Computed values

LaZnSbO (P4/nmm), neutral zinc-site vacancy (V_Zn), pure-element reservoirs, 32-atom supercell by PBE+D3(BJ) (remark: doubtful: it includes the strain energy of another functional's geometry) → formation energy 0.48 eV
ZrScHg6 (P-6m2), neutral antisite zirconium on the mercury sublattice (Zr_Hg) (site 1 of 2), pure-element reservoirs, 24-atom supercell by vdW-DF (remark: doubtful: it includes the strain energy of another functional's geometry) → formation energy 0.13 eV
Cd2Zn3S5 (Cm), neutral zinc-site vacancy (V_Zn) (site 1 of 3), pure-element reservoirs, 30-atom supercell by MACE-MPA-0 (machine-learned potential) → formation energy 3.54 eV
Hf3Zr3C2N2 (P1), neutral N interstitial, 30-atom cell, from the pure elements by r2SCAN (remark: doubtful: it includes the strain energy of another functional's geometry) → formation energy -3.60 eV
La2FeAlO6 (R-3), neutral antisite iron on the lanthanum sublattice (Fe_La), pure-element reservoirs, 40-atom supercell by PBE (remark: not the ground state; doubtful) → formation energy 7.65 eV
marcasite FeS2, neutral copper in an interstitial position (Cu_i), Fe-rich environment, 24 atoms per supercell by LDA (remark: doubtful: it includes the strain energy of another functional's geometry) → formation energy 2.37 eV
Hf2SnSiO8 (I-4m2), neutral silicon-site vacancy (V_Si), pure-element reservoirs, 48-atom supercell by PBE → formation energy 13.62 eV
MgZnO2 (R-3m), neutral oxygen-site vacancy (V_O) (next to 6 Mg), pure-element reservoirs, 32-atom supercell by PBE → formation energy 6.56 eV
Li2ClBr (P3m1), neutral Li interstitial, 36-atom cell, from the pure elements by PBE (remark: doubtful: it includes the strain energy of another functional's geometry) → formation energy 2.02 eV
NbTiS4 (P-6m2), neutral antisite niobium on the titanium sublattice (Nb_Ti), pure-element reservoirs, 24-atom supercell by LDA (remark: doubtful: it includes the strain energy of another functional's geometry) → formation energy 0.45 eV
BiSeBr (Pnma), neutral hydrogen in an interstitial position (H_i), pure-element reservoirs, 24-atom supercell by PBE+D3 (remark: doubtful: it includes the strain energy of another functional's geometry) → formation energy 1.26 eV
Sn4Si3GeO16 (Imm2), neutral Sn vacancy (site 3 of 4), 24-atom cell, from the pure elements by r2SCAN (remark: doubtful: it includes the strain energy of another functional's geometry) → formation energy 11.73 eV
bixbyite In2O3 (Ia-3), neutral hydrogen in an interstitial position (H_i), O-rich environment, 40 atoms per supercell by PBE+D3 (remark: doubtful: it includes the strain energy of another functional's geometry) → formation energy 0.07 eV
CdNiO2 (R-3m), neutral nickel-site vacancy (V_Ni), pure-element reservoirs, 32-atom supercell by PBEsol (remark: doubtful) → formation energy 0.93 eV
Ir3Al (Pm-3m), neutral antisite iridium on the aluminum sublattice (Ir_Al), Ir-rich environment, 32 atoms per supercell by PET-MAD-S 1.6 (machine-learned potential) → formation energy -0.47 eV
IrSeTe (R3), neutral tellurium-site vacancy (V_Te) (site 1 of 2), pure-element reservoirs, 24-atom supercell by PET-OMat-S (machine-learned potential) → formation energy 1.38 eV